With DFT (r2SCAN), we obtain for a Ga atom (bonded to 4 O; 3.86 Å from the defect) at an O vacancy (charge +2; the missing O was bonded to 1 Ga and 2 Zn; nearest metals Zn at 1.9 Å, Ga at 2.1 Å, Zn at 2.6 Å, Zn at 2.8 Å and Zn at 3.3 Å) in InGaZnO4 with an amorphous structure (remark: not checked against measurements; a learned potential made the glass; without the cell's charged background, about 0.2 eV higher per unit of positive charge; with the core hole its sign may differ) a Ga 1s binding energy shift in the initial-state approximation, relative to the Ga mean in the pristine film of -0.04 eV and a Ga 1s binding energy shift in the initial-state approximation, relative to the same atom without the defect of -0.08 eV.